When a substitutional Zn impurity at the Cu site in orthorhombic Cu2FeGeSe4 (Fmm2) (1 in 8) is calculated with r2SCAN, the density of states within about 0.4 eV of the Fermi level is 0.269 states/eV per atom, the net spin moment of the cell is 0.000 μB and the largest spin moment on one atom is 3.334 μB.